DFT results

bare C54-TiSi2(001), surface Ti atom (bonded to 8 Si, and to O of the adsorbate; level with the adsorbate-free surface's top heavy atom) beside intact adsorbed iPrOH, coverage 0.64 per nm² / r2SCAN ΔSCF on r2SCAN+rVV10 geometries (remark: its lab check passed, but had no case like this; the thin slab distorts; the surface is metastable, as it has a lower form; its calibration, in a metal, may not carry over) / core-level Ti 2p3/2 binding energy (from the Fermi level, calibrated to one measured line): 454.08 eV
intact O2 molecule in the interstitial space of amorphous In–Ga–Zn oxide (In/Ga/Zn = 4/1/1) / DD-PBE0 (remark: a learned potential made the glass; not checked against measurements, and a related check on crystals missed) / standard deviation over sites beside voids of the transition level (0/-2): 0.19 eV / standard deviation over sites beside voids of the transition level (0/-1): 0.19 eV / standard deviation over sites beside voids of the transition level (-1/-2): 0.36 eV